Sn2VTiS8 (#164), (0001) biaxial strain, ε = -2.4%; r2SCAN+D3(BJ); net magnetic moment: 0.08 μB/atom
Co2MnGe (#225), +1.6% (001) biaxial strain, out-of-plane dimension fixed; BLYP; net magnetic moment: 1.26 μB/atom; vs observed: unstrained Co2MnGe (L21, Fm-3m): saturation moment per atom 1.28 μB (spontaneous magnetisation at 4.2 or 5 K)
fcc Ni; DFT (PBEsol); net magnetic moment: 0.61 μB/atom; vs observed: saturation moment per atom 0.6 μB (bulk)
RuNiF6 (#149), -2% axial strain in the [1-100] direction; HSE06 hybrid DFT; net magnetic moment: 0.50 μB/atom
B2 CoTi (#221); DFT (PBEsol); net magnetic moment: 0.34 μB/atom
CoFe3Si4 (#146), (0001) biaxial strain, ε = +2.4%; DFT (PBEsol); net magnetic moment: 0.33 μB/atom
MnCsCl3 (#221), (001) biaxial strain, ε = -1.5%; HSE06 hybrid DFT; net magnetic moment: 0.00 μB/atom
BiMn2Na3O6 (#5), (001) biaxial strain, ε = +2.25%; DFT (PBEsol); net magnetic moment: 0.00 μB/atom
Au3MnTi4 (#123); r2SCAN meta-GGA (remark: doubtful); net magnetic moment: 0.25 μB/atom
AuNi2Pd9 (#123); DFT-LDA; net magnetic moment: 0.22 μB/atom
Fe2Ni3Cu (P4/mmm), +1.5% biaxial strain in the (110) plane; DFT (PBEsol); net magnetic moment: 1.10 μB/atom
Er2SbSe (#166), at the lattice parameters of Sc2SbSe; HSE06 hybrid DFT; net magnetic moment: 1.51 μB/atom
ReCrPb2O6 (#225); r2SCAN meta-GGA (remark: doubtful); net magnetic moment: 0.10 μB/atom
MnCoZn2 (I4/mmm), at 6 GPa; HSE06 hybrid DFT; net magnetic moment: 1.29 μB/atom
TaFe7 (Fm-3m), on the lattice of TaPd7; DFT (PBEsol); net magnetic moment: 2.07 μB/atom
CoAlRu (#25); DFT (PBEsol) (remark: not the ground state); net magnetic moment: 0.21 μB/atom